Simulation summary

[DFT (r2SCAN)] Cs2Li2HfO4 (space group Cmce): lattice thermal conductivity in its best direction at 300 K by the Boltzmann equation in r2SCAN = 0.81 W/(m K)